## K₂Mn₂V₉O₁₇ [No. 1]
r2SCAN+U results
theoretical least direct gap: 0.45 eV

## BiCu2O4 [I41/a]
r2SCAN+rVV10 results
bulk modulus: 162 GPa